Computed values

Crystal	Symmetry	Method	Remark	CdZn5SSe5–CdZn5STe5 mixing energy (Cm endmembers as reference) [meV/atom]
CdSSe3Te2Zn5	Cm, no. 8	LAK	doubtful: it includes the strain energy of another functional's geometry	15.35